HSE06 on r²SCAN+rVV10 geometries predicts that a polar o-phase (Pca21) HfO₂ (001) film with 6 layers of metal ions and vacuum on both sides (polar direction c, strained -1.5% along both in-plane directions, compensating ions added per 25 Å² cell: 1 OH⁻ on the positive side, 1 H⁺ on the negative side) (remark: not checked against measurements; rough, as the bare film leaves this phase) has an E(products) − E(reactants) per pair of charges put on the faces when the bare slab takes up H₂O of -0.162 eV.
one-shot HSE06 on r²SCAN+rVV10 orbitals and geometries predicts that free-standing ZrO₂(111) (cubic P4̄3m parent phase, thickness of 5 cation layers) (exchange of one O for 2 F on both faces, 2 per face per 45 Å² cell) (remark: not checked against measurements; the film left that phase as it relaxed, and what it became depends on the search; the bare film was held to its symmetry) has a reaction energy relative to the bare film per O replaced by 2 F, consuming HF and releasing H₂O (negative if favorable) of -2.163 eV.